| compound | space group | theory | shear modulus G [GPa] | E [GPa] | Poisson ratio | density ρ [g/cm³] | bulk modulus under hydrostatic loading [GPa] | universal anisotropy factor A_U |
|---|---|---|---|---|---|---|---|---|
| YMgPd2 | Fm-3m | r²SCAN | 25.2 | 69.5 | 0.38 | 7.14 | 95.8 | 0.00 |
| Mn3Pd5 | Cmmm, No. 65 | r²SCAN | 63.2 | 166 | 0.32 | 9.75 | 149 | 1.1 |
| ZrTaSb | I4/mmm, No. 139 | r²SCAN | 47.5 | 128 | 0.35 | 10.3 | 139 | 3.9 |
| CaLaPd4Ga2 | P-6m2 | r²SCAN | 29.7 | 79.0 | 0.33 | 7.74 | 72.1 | 0.45 |
| LaRuSb2 | P4/nmm, No. 129 | r2SCAN+rVV10 | 47.7 | 120 | 0.26 | 8.02 | 82.1 | 0.29 |
| BaPtAg | P-6m2, No. 187 | r²SCAN | 18.1 | 49.0 | 0.36 | 8.92 | 52.9 | 0.76 |
| Ca2Ru3RhSi4 | P-4m2, No. 115 | r²SCAN | 76.8 | 192 | 0.25 | 5.92 | 124 | 0.38 |
| LuCu2O4 | I41/a, No. 88 | r²SCAN | 75.9 | 200 | 0.32 | 8.26 | 180 | 0.75 |
| Ti4FeAl2O | P-3m1, No. 164 | r²SCAN | 58.9 | 154 | 0.31 | 4.67 | 135 | 0.29 |
| La3Mg3IrIn2 | P-62m | r²SCAN | 25.2 | 64.8 | 0.28 | 6.24 | 50.2 | 0.14 |
| KSrPS4 | Pnma, No. 62 | r2SCAN+rVV10 | 7.0 | 19.0 | 0.36 | 2.63 | 22.6 | 8.9 |
| CoMn3O8 | R-3m, No. 166 | r2SCAN+U+rVV10 | 51.6 | 127 | 0.23 | 4.71 | 46.3 | 12 |
| Sc5Pt4Zn | P4/mmm, No. 123 | r²SCAN | 49.3 | 132 | 0.33 | 9.99 | 131 | 0.32 |
| Y4IrSeS2 | P2/m | r²SCAN | 40.8 | 104 | 0.28 | 6.24 | 78.2 | 0.68 |
| ThCo2P2 | P4/nmm, No. 129 | r²SCAN | 105 | 264 | 0.26 | 9.32 | 181 | 0.17 |
| Hf3Pd2Al4 | C2/m, No. 12 | r²SCAN | 71.6 | 183 | 0.28 | 9.12 | 138 | 0.11 |
| Ca3Au2Ga4 | C2/m, No. 12 | r²SCAN | 35.3 | 88.6 | 0.26 | 6.81 | 56.6 | 0.53 |
| YRhGaAl4 | P4/mmm, No. 123 | r²SCAN | 69.5 | 169 | 0.22 | 4.90 | 101 | 0.12 |
| Ca2Au3In4Si2 | Cmmm, No. 65 | r²SCAN | 26.5 | 71.1 | 0.34 | 7.87 | 72.4 | 0.44 |
| BaCa6O(AsO4)4 | R-3m, No. 166 | r²SCAN | 39.2 | 103 | 0.31 | 4.00 | 90.6 | 0.30 |
| AgBi2S4 | Fd-3m, No. 227 | r2SCAN+rVV10 | 12.5 | 35.1 | 0.41 | 6.09 | 63.9 | 1.6 |
| Ti5CuZn4 | Pmma, No. 51 | r²SCAN | 46.5 | 123 | 0.32 | 6.16 | 116 | 0.78 |
| La6Al2C | Fm-3m | r²SCAN | 27.9 | 67.8 | 0.22 | 5.63 | 39.9 | 0.01 |
| Y2CrVO8 | F222 | r2SCAN+U | 51.4 | 137 | 0.33 | 4.27 | 135 | 2.3 |